{"formula": "triclinic BaAu₂SnSeS₃", "sg": "P1, no. 1", "xc": "r²SCAN+rVV10 shifted to the HSE06 gap", "calculated onset energy in excess of the band gap Eg [eV]": 1.04, "direct absorption edge (α = 10 μm⁻¹) [eV]": 2.72, "α_dir(589 nm) [per μm]": 0.20, "theoretical maximum power conversion efficiency of a 0.5 μm thick solar cell from direct absorption [%]": 9.3}